Computed values

crystal, symmetry, case, method, remark, result
Tl2HSBr, P21/m, "(100) surface, 12.0 Å film", N12, doubtful: it includes the strain energy of another functional's geometry, surface energy σ 0.0 J m-2
CaRhSi, P4/nmm, "(100) surface, 6.1 Å film", r2SCAN, -, surface energy σ 1.2 J m-2
monoclinic Te1 Zr2, C2/m, "neutral Te vacancy defect (site 2 of 2), periodic cell with 36 atoms", HSEsol, -, electronic DOS in a window of about ±0.4 eV centered on the Fermi energy 0.527 states/eV per atom
Ni2 Sn1 Y2, -, "(010) film, t ≈ 11 Å, outermost Ni atoms replaced with Pd", HISS, -, E_vac − EF 3.8 eV
pyrochlore indium disilicate, -, "As-for-O substitution (4-fold site), 1 out of 28", r2SCAN, -, energy of substitution 9.6 eV
tetragonal Mg1 Sc1 Y2(110) surface, P4mm, d_slab = 7.4 Å, HISS, -, E_vac − EF 3.0 eV
Ru2Ir3Co2, C2/m, "(100) surface, 13.0 Å film", vdW-DF2, -, E_vac − EF 4.8 eV
monoclinic Al7 Ga2 W2(010) surface, C2/m, d_slab = 8.1 Å, rMS-RPBEl, doubtful: it includes the strain energy of another functional's geometry, surface energy σ 1.3 J m-2
PtNi3Al6, P3m1, "(11-20) surface, 6.1 Å film", HSE06, -, E_vac − EF 4.7 eV
monoclinic Nb10 Ti1(001) surface, C2/m, d_slab = 12.3 Å, r2SCAN, -, electronic DOS in a window of about ±0.2 eV centered on the Fermi energy 1.331 states/eV per atom
tetragonal Au1 Ba1 Mg1(101) surface, P4/nmm, d_slab = 4.0 Å, r2SCAN, -, surface energy σ 0.6 J m-2
monoclinic Nb2 Te3, P2₁/m, "neutral Te vacancy defect (5-fold site), periodic cell with 30 atoms", HSE06, -, electronic DOS in a window of about ±0.4 eV centered on the Fermi energy 0.351 states/eV per atom
orthorhombic ordered Mg₀.₅Cd₀.₅S, Pna2₁, -, r2SCAN, -, ΔEf -1.2 eV atom⁻¹
tetragonal Cu4 Pd5 W1(101) surface, P4/mmm, d_slab = 11.0 Å, SOGGA, doubtful: it includes the strain energy of another functional's geometry, surface energy σ 2.3 J m-2
MgPt5Pd2, I4/mmm, -, HSE06, -, computed band gap 0.0 eV
Al1 P1 S1 Si1, -, "neutral S-on-P antisite in a sheet, periodic cell with 48 atoms", HSE06, doubtful: the cell's symmetry or starting geometry may have kept it from a lower structure, E_vac − E_VBM 4.6 eV
hexagonal Al6 Fe1 Si2(101̄0) surface, P6̄2m, d_slab = 5.8 Å, PBEsol+DMFT, -, highest long-lived on-site d-electron moment in the paramagnetic (PM) phase 0.562 Bohr magnetons; maximum short-time (τ = 0) d-shell moment 1.711 Bohr magnetons; quasi-particle mass in units of the bare band mass 1.344
cubic uranium trisilicide, Pm3̄m, "Sr-for-U substitution, 1 out of 8", r2SCAN, -, electronic DOS in a window of about ±0.4 eV centered on the Fermi energy 0.728 states/eV per atom
hexagonal Ca2 Ir3 Ti1, P6₃/mmc, "Sc-for-Ti substitution, 1 out of 6", PBEsol, -, unit-cell parameter a 5.553 Å; unit cell dimension c 8.021 Å; mean dopant–neighbour distance over the 6 closest atoms 2.666 Å; relative variation of the volume per atom 0.803 %
tetragonal Bi1 Ge2 Hf1 O8(100) surface, I4̄m2, d_slab = 6.8 Å, r2SCAN, doubtful, E_vac − EF 7.0 eV
chalcopyrite silver indium sulfide, -, "Y-for-Ag substitution, 1 out of 8", PET-OMat-S (machine-learned potential), -, energy of substitution -2.2 eV
orthorhombic As1 Ga2 In2 P3, Cmm2, -, r2SCAN, -, arithmetic mean of the Voigt and Reuss shear moduli 41.58 GPa; polycrystalline Young's modulus (Hill) 104.9 GPa; VRH Poisson's ratio 0.261; empirical Vickers hardness estimate 6.278 GPa; polycrystalline longitudinal elastic wave velocity vl 5.207 km/s; S-wave velocity of the polycrystalline material 2.961 km/s
rhombohedral Ga1 N1 Ti6(112̄0) surface, R3̄, d_slab = 3.8 Å, PBEsol, -, E_vac − EF 3.7 eV
monoclinic Cs1 Ga1 O2, C2/m, -, r2SCAN, doubtful, average electron effective mass 0.31 mₑ
As2 Hf1 Ni1, -, "(100) film, thickness ≈ 10 Å, indices referred to the ordered cell", MS-B86bl, -, electronic DOS in a window of about ±0.2 eV centered on the Fermi energy 0.670 states/eV per atom
SrHf2N3, C2/m, "F substituting for N (4-fold site), 1 in 15", r2SCAN, doubtful, energy of substitution -0.5 eV
RuPSe, P21/c, "(010) surface, 8.9 Å film", rev-vdW-DF2, -, computed band gap 0.0 eV
monoclinic Au1 P1 S2, Pm, -, PET-OMat-S+D3(BJ) (machine-learned potential), -, ΔEf -0.2 eV atom⁻¹
rhombohedral Al1 Lu2 O6 Sc1, R3, "neutral native O interstitial, vs. pure elements, 40 atoms/cell", r2SCAN, -, defect formation enthalpy ΔHf 0.6 eV
tetragonal Cu1 Ta5 W4(110) surface, P4/mmm, d_slab = 6.8 Å, r²SCAN+SOC, -, electronic DOS in a window of about ±0.2 eV centered on the Fermi energy 0.930 states/eV per atom
Sc3AgIn2, P4/mmm, "(110) surface, 4.7 Å film", rMS-RPBEl, -, E_vac − EF 3.5 eV
rhombohedral Co9 La1 Mg2, R3̄m, -, r2SCAN, doubtful: it includes the strain energy of another functional's geometry, ΔEf 0.0 eV atom⁻¹